First-principles data

PET-MAD-S 1.6+D3(BJ) (machine-learned potential) gives Si at the Al position (Si_Al) in rhombohedral ordered Sc0.5Al0.5N (space group No. 166) (1/7 substitution) a substitution energy E_sub of 1.6 eV. MACE-MPA-0 (machine-learned potential) predicts that O substituting for N (next to 3 Al and 3 Nb) in Nb2AlN3 (space group C2/m) (1 in 18) has a substitution energy E_sub of -2.1 eV. SevenNet-l3i5 (machine-learned potential) gives Fe at the Ru position (Fe_Ru) in hexagonal Co3Ru (space group No. 194) (1/6 substitution) a substitution energy E_sub of 0.0 eV. r2SCAN+D4 predicts that Bi substituting for Te in Ga4TeSeS2 (space group P3m1) (1 in 4) (remark: doubtful: it includes the strain energy of another functional's geometry) has a substitution energy E_sub of 1.2 eV. PBE+D3(BJ) predicts that Sc substituting for W (site 2 of 2) in TaNbW2S8 (space group P1) (1 in 4) has a substitution energy E_sub of -0.6 eV. SevenNet-l3i5 (machine-learned potential) predicts that Hf at the Sb position (Hf_Sb) (site 1 of 2) in trigonal GeBi2Sb2Te7 (space group No. 156) (1/6 substitution) (remark: doubtful: it includes the strain energy of another functional's geometry) has a substitution energy E_sub of -1.4 eV. MACE-MPA-0 (machine-learned potential) gives Si at the Ga position (Si_Ga) in rhombohedral GaAlO3 (space group No. 148) (1/8 substitution) a substitution energy E_sub of -1.1 eV. r2SCAN predicts that Te at the Se position (Te_Se) (site 2 of 3) in trigonal ordered CdS0.25Se0.75 (space group No. 156) (1/12 substitution) has a substitution energy E_sub of 0.5 eV. PET-OMat-S (machine-learned potential) predicts that P at the S position (P_S) (site 2 of 3) in rhombohedral ordered SnS1.75Se0.25 (space group No. 160) (1/14 substitution) has a substitution energy E_sub of 1.7 eV. MACE-MPA-0 (machine-learned potential) gives P at the O position (P_O) (next to 2 Mg and 4 Zn) in cubic ordered Mg0.25Zn0.75O (space group No. 221) (1/16 substitution) a substitution energy E_sub of 5.4 eV. PET-OMat-S+D3(BJ) (machine-learned potential) gives Si at the As position (Si_As) in orthorhombic Mg6As2BiSb (space group No. 42) (1/10 substitution) a substitution energy E_sub of 1.5 eV. MACE-MPA-0 (machine-learned potential) predicts that Au at the Ni position (Au_Ni) (site 2 of 3) in tetragonal Ni3Cu3Al2 (space group No. 115) (1/12 substitution) has a substitution energy E_sub of 0.6 eV. PET-MAD-S 1.6+D3(BJ) (machine-learned potential) predicts that Bi at the Te position (Bi_Te) (site 3 of 4) in orthorhombic ordered W0.75Mo0.25Te2 (space group No. 25) (1/16 substitution) has a substitution energy E_sub of 0.9 eV. r2SCAN predicts that As substituting for Sb (site 1 of 4) in Ga3AlSb4 (space group P3m1) (1 in 16) has a substitution energy E_sub of -0.2 eV. PET-OMAD-S (machine-learned potential) predicts that vanadium at the Ta position in cubic ordered Ta0.5Nb0.5Cr2 (space group No. 216) (1/4 substitution) has a substitution energy E_sub of 0.5 eV. SevenNet-l3i5 (machine-learned potential) gives Ti at the Mo position (Ti_Mo) in beta-molybdenum digermanide (+1% biaxial strain in the (001) plane, 1/9 doping) a substitution energy E_sub of -0.1 eV. PBE predicts that Al at the Si position (Al_Si) (next to 3 Si and 1 Sn) in trigonal Si3Ge2Sn (space group No. 156) (1/12 substitution) (remark: doubtful) has a substitution energy E_sub of -0.1 eV. PBE predicts that Te at the S position (Te_S) (site 1 of 4) in 8H-zinc sulfide (1/24 substitution) has a substitution energy E_sub of 1.1 eV. PBEsol predicts that Sb at the Sn position (Sb_Sn) in trigonal SnSi3C2Ge2 (space group No. 156) (1/4 substitution) has a substitution energy E_sub of 1.4 eV. LDA gives O at the N position (O_N) (next to 1 Al and 3 In) in rhombohedral ordered In0.5Al0.5N (space group No. 160) (1/14 substitution) (remark: doubtful: it includes the strain energy of another functional's geometry) a substitution energy E_sub of -2.1 eV. SevenNet-l3i5 (machine-learned potential) predicts that Mo at the Ta position (Mo_Ta) (site 2 of 2) in monoclinic ZrTa4C5 (space group No. 12) (1/12 substitution) has a substitution energy E_sub of 1.3 eV. LDA predicts that Ga substituting for Mg (4-fold site) in Mg2AlN2I (space group I-4m2) (1 in 10) (remark: doubtful: it includes the strain energy of another functional's geometry) has a substitution energy E_sub of 2.2 eV. LDA gives Sn substituting for Ti in rock-salt TiN (space group Fm-3m) (1 in 16) (remark: doubtful: it includes the strain energy of another functional's geometry) a substitution energy E_sub of 7.2 eV. r2SCAN gives Bi at the Te position (Bi_Te) (site 1 of 3) in trigonal WMoSeTe3 (space group No. 156) (1/12 substitution) (remark: doubtful: it includes the strain energy of another functional's geometry) a substitution energy E_sub of 1.6 eV. PET-MAD-S 1.6 (machine-learned potential) predicts that Si at the Sb position (Si_Sb) in rhombohedral Y2Pt2BiSb (space group No. 160) (1/4 substitution) has a substitution energy E_sub of 0.9 eV. SevenNet-l3i5 (machine-learned potential) predicts that Br substituting for I in γ-CuI (space group F-43m) (1 in 16) has a substitution energy E_sub of -0.1 eV. LDA predicts that P at the C position (P_C) (site 1 of 6) in trigonal SnSi5C6 (space group No. 156) (1/18 substitution) (remark: doubtful: it includes the strain energy of another functional's geometry) has a substitution energy E_sub of 1.6 eV. PBEsol predicts that As at the Pb position (As_Pb) in monoclinic Sn2PbSi (space group No. 11) (1/8 substitution) (remark: doubtful) has a substitution energy E_sub of -0.3 eV. rev-vdW-DF2 predicts that substitutional potassium in body-centered cubic Rb (sublattice concentration 1/32) (remark: doubtful: it includes the strain energy of another functional's geometry) has a substitution energy E_sub of 0.0 eV. PBEsol gives Al at the Ge position (Al_Ge) in tetragonal IrPdGe (space group No. 129) (1/8 substitution) a substitution energy E_sub of -0.4 eV. PBEsol gives O at the N position (O_N) in hexagonal molybdenum mononitride (space group No. 194) (1/16 substitution) a substitution energy E_sub of -0.3 eV. SevenNet-0 (machine-learned potential) gives S at the As position (S_As) in hexagonal rubidium arsenide (space group No. 194) (1/6 substitution) a substitution energy E_sub of -1.5 eV.